Calculated properties

With r²SCAN+rVV10, we obtain for an anatase cell of 8 TiO2 units with 3 of its titanium atoms replaced by tin (one quasi-random cell, stress-free) (remark: this method missed its lab check; these methods wrongly put other TiO2 phases below rutile) an energy relative to the rutile phase of 93.5 meV per formula unit.